Simulation summary

According to HSE06, Ti4Ta4CrMo (No. 2) ((001) biaxial strain, ε = -1.2%) has a density of states within about 0.2 eV of the Fermi level of 0.842 states/eV per atom, an energy relative to the unstrained cell of 4.208 meV/atom and a mean in-plane stress, positive in tension of -3.502 GPa. According to PBEsol, AgCoSe2 (I-42d) has a density of states within about 0.2 eV of the Fermi level of 0.919 states/eV per atom and a largest spin moment on one atom of 1.226 μB. According to r2SCAN, CuInSb (No. 69) has a density of states within about 0.2 eV of the Fermi level of 0.367 states/eV per atom, a Drude plasma energy (mean over directions) of 7.054 eV and a resistivity times mean free path, ρλ (mean over directions) of 10.75 10⁻¹⁶ Ω m². At the OFR2 level, NaHfS2 (No. 166) shows a density of states within about 0.2 eV of the Fermi level of 0.332 states/eV per atom and a mean Fermi velocity of 6.058 10⁵ m/s. At the optB86b-vdW level, W2TiSi2C5 (R3m) (+3% uniaxial strain along [0001]) shows a density of states within about 0.2 eV of the Fermi level of 0.361 states/eV per atom. At the r²SCAN+SOC level, Ti3VCN (No. 44) shows a density of states within about 0.2 eV of the Fermi level of 0.494 states/eV per atom. At the SG4 level, Hf2MoN3 (Immm) shows a density of states within about 0.2 eV of the Fermi level of 0.349 states/eV per atom. At the MS-B86bl level, Ti2AlN MAX phase ((0001) biaxial strain, ε = -1%) shows a density of states within about 0.2 eV of the Fermi level of 0.440 states/eV per atom, an energy relative to the unstrained cell of 2.934 meV/atom and a mean in-plane stress, positive in tension of -3.479 GPa. At the MS-B86bl level, dhcp Cu shows a density of states within about 0.2 eV of the Fermi level of 0.310 states/eV per atom and an energy relative to the fcc structure of -0.41 meV/atom. In experiments on FePt (CuAuI type, P4/mmm), the ordered moment is 2.8 μB (for Fe, 300 K, ordered, moment parallel to c, neutron diffraction). According to PBEsol, FePt (Amm2) has a density of states within about 0.2 eV of the Fermi level of 0.906 states/eV per atom, a spin polarisation near the Fermi level of -55.68 % and a largest spin moment on one atom of 2.911 μB. According to HSE06, ordered Sn0.5Ge0.5 (No. 166) (under 2 GPa pressure) has a density of states within about 0.2 eV of the Fermi level of 0.101 states/eV per atom. At the HSE06 level, InAl2NAs2 (Cm) (at 4 GPa) shows a density of states within about 0.2 eV of the Fermi level of 0.020 states/eV per atom.